DFT results

With HSE06, we obtain for Ni₂Cu₂PdSc [Imm2] (remark: doubtful: it includes the strain energy of another functional's geometry) an energy of mixing ΔE_mix (reference states: ScPdNi₄ and ScPdCu₄, both in space group F-43m) of -21.36 meV atom⁻¹. With MS2, we obtain for Ni₃CuPdSc [R3m] (remark: doubtful: it includes the strain energy of another functional's geometry) an energy of mixing ΔE_mix (reference states: ScPdNi₄ and ScPdCu₄, both in space group F-43m) of 10.72 meV atom⁻¹.